First-principles data

formula & system & functional & average silicon–host bond length in the first atomic layer of the surface [Å] & bond length averaged over all bonds from a second-atomic-layer Si atom to the host lattice [Å] & mean Si–host nearest-neighbor distance in the fourth atomic layer [Å] & average bond length between a Si atom in the sixth atomic layer and its host neighbors [Å] \\
\hline
clean GaAs(110), strained by +3.0% in its plane & neutral Si atom on Ga's site, 1.44 nm² cell & r²SCAN+rVV10 & 2.40 & 2.42 & 2.42 & 2.45 \\